orthorhombic BiAlO₃ (Pcca) / r²SCAN / specific heat at constant volume at 298 K 0.328 J/(g K)
Ca2Al(SO4)2ClF2·4H2O (I4/m) / r²SCAN / specific heat at constant volume at 298 K 0.911 J/(g K)
monoclinic TlCuAsO₄ (C2/c) / r²SCAN / specific heat at constant volume at 298 K 0.331 J/(g K)
CaCuTeF (P4/nmm) / r²SCAN / specific heat at constant volume at 298 K 0.377 J/(g K)